DFT results

We ran HSE06 on r²SCAN geometries on an O atom (bonded to 1 In, 1 Ga and 1 Zn; 3.14 Å from the defect) at an O vacancy (charge 0; the missing O was bonded to 1 In, 1 Ga and 1 Zn; nearest metals Ga at 1.6 Å, In at 2.4 Å, Zn at 2.5 Å, Zn at 2.8 Å and In at 3.0 Å) in InGaZnO$_{4}$ (amorphous, quench rate = 270 K/ps) (remark: such values missed their lab check; a learned potential made the glass; it may ionize in a larger cell) and found that its ¹⁷O QCC (C_Q) is 3.94 MHz.